Calculated properties

triclinic aluminum selenide AlSe2 (space group P1, triclinic), on the lattice of GaSe2 / hybrid DFT (HSE06) / theoretical smallest direct gap 2.098 eV / shear modulus (Hill average) 12.07 GPa / Young's modulus (Hill average) 29.34 GPa / Poisson's ratio (Hill average) 0.215 / longitudinal speed of sound in a polycrystal 2.948 km/s / transverse speed of sound in a polycrystal 1.775 km/s